According to PET-MAD-S 1.6 (machine-learned potential), rhombohedral ordered GaP0.5Sb0.5 (R3m, #160) has a volume per atom of 24.4 Å^3/atom.

According to DFT (r2SCAN), hexagonal InNiTi (P-62m, #189) has a formation energy of -0.30 eV atom⁻¹.

According to hybrid DFT (HSE06), Na4SSe (R-3m) has a calculated lowest direct bandgap of 3.142 eV.

According to PBEsol+D3(BJ), monoclinic Ba4S3Sr2Te3 (Cm, #8) (remark: doubtful: it includes the strain energy of another functional's geometry) has an alloy formation enthalpy from the P-3m1 parent compounds Ba2SrS3 and Ba2SrTe3 of 57.67 meV/atom.

At the DFT (PBEsol) level, cubic HfIr2Mg (Fm-3m, #225) shows a lattice parameter a of 6.321 angstrom, a mass density of 15.44 g/cm³ and a ⟨d_NN⟩ of 2.737 angstrom.

At the DD-RSH-CAM level, rhombohedral AlB2LuO6 (R-3, #148) shows a calculated lowest direct bandgap of 10.04 eV.

At the DFT (r2SCAN) level, CdZn2Se3 (P31m) (remark: without LO-TO splitting) shows a highest Γ-point phonon frequency of 221 1/cm.

At the BEEF-vdW level, SnGeSeTe (R3m) (+1.5% biaxial strain in the (0001) plane) shows a volume per atom of 30.5 Å^3/atom.

At the PET-OMat-S (machine-learned potential) level, Sn3S2BrCl (Cm) shows a volume per atom of 32.5 Å^3/atom.

According to DFT (PBEsol), triclinic copper niobate (CuNb2O6) (P-1, #2) (remark: not the ground state) has a formation energy of -2.19 eV atom⁻¹.

According to DFT (r2SCAN), MgCdPd3Si (R3m) (remark: doubtful: the cell and its end members may not have kept one structure) has an alloy formation enthalpy from the R-3m parent compounds Mg2Pd3Si and Cd2Pd3Si of -7.949 meV/atom.

According to hybrid DFT (HSE06), orthorhombic TaTiW2 (Pmmm, #47) has a formation energy of 0.03 eV atom⁻¹.